First-principles data

defect chalcopyrite zinc aluminum selenide, temperature: 300, grain: 20, mass of: Zn, mass: 112.4 | Boltzmann equation in r2SCAN, with Zn's mass set to 112.4 | Tr(κ$_{ph}$)/3 at T = 300 K from the phonon Boltzmann equation at the r2SCAN level, with one atomic species assigned a different mass 7.60 W/(m K) | maximum directional κ$_{L}$ at 300 K from the r2SCAN phonon Boltzmann transport equation with one element's mass modified 8.21 W/(m K) | smallest principal component of the lattice thermal conductivity tensor at 300 K from the Boltzmann transport equation with r²SCAN and a modified mass for one element 7.30 W/(m K) | lattice thermal conductivity anisotropy κ$_{max}$/κ$_{min}$ at 300 K with one element's mass changed (BTE, r2SCAN) 1.12 | mean phonon thermal conductivity of the isotopically pure crystal at 300 K from the Boltzmann transport equation in r2SCAN, with the mass of one element altered 7.92 W/(m K) | r²SCAN BTE mode-averaged phonon linewidth normalized by frequency at 300 K with mass substitution on one element 0.80 %
low-temperature germanium disulphide (Fdd2) | r2SCAN+rVV10 | G 15 GPa | elastic modulus 36 GPa; vs experiment: GeS2 (amorphous): shear modulus = 8.9 GPa, Young's modulus = 20 GPa
rhombohedral In$_{3}$SnO$_{6}$ (R-3) | phonons alone in r2SCAN, at 300 K | r2SCAN electron mean free path at 300 K 20.5 nm
tetragonal Sr$_{3}$P$_{2}$ (tristrontium diphosphide) (I-42d) | r2SCAN | r2SCAN-BTE phonon thermal conductivity at 300 K, maximised over all directions 1.21 W/(m K)
NaMgScWO6 (P21) | a switching path (energies and Berry phases in r2SCAN) | ideal switching field 55.5 MV/cm
triclinic BaTi$_{6}$O$_{13}$ (barium hexatitanate) (P-1) | r2SCANh | enthalpy of formation -3.4 eV/atom
monoclinic ZnTeO$_{4}$ (P2$_{1}$/c) | r2SCAN+rVV10 | G 83 GPa | elastic modulus 210 GPa
monoclinic Y$_{2}$O$_{2}$(O$_{2}$) (C2/m), temperature: 600 | Boltzmann equation in PET-MAD, on a structure that the potential relaxed and DFT didn't | isotropic average of the lattice thermal conductivity κ$_{l}$ at 600 K from MLP-based BTE calculations 7.86 W/(m K) | lattice thermal conductivity along the most conductive direction at 600 K from the Boltzmann transport equation with a machine-learned potential 8.62 W/(m K) | smallest principal value of the MLIP-based BTE lattice thermal conductivity tensor at 600 K 6.68 W/(m K) | anisotropy factor κ$_{lat}$(max)/κ$_{lat}$(min) at T = 600 K from the BTE with MLIP force constants 1.29 | average lattice thermal conductivity without isotope scattering at 600 K from the Boltzmann transport equation with a machine-learned interatomic potential 7.86 W/(m K) | average fractional linewidth Γ/ω at T = 600 K from the phonon BTE with an ML potential 3.00 %